First-principles data

Formula  Symmetry  Theory  Result
AlGa3Se4  P63mc  r²SCAN+rVV10  density 4.65 g/cm³; ΔE vs. competing phases 17 meV per atom; E_coh 3.67 eV per atom
Sc3RhSi3  Pnma  DFT-r2SCAN  density 4.47 g/cm³; ΔE vs. competing phases -13 meV per atom; E_coh 5.52 eV per atom; electronic DOS g(E_F) 0.44 per eV per atom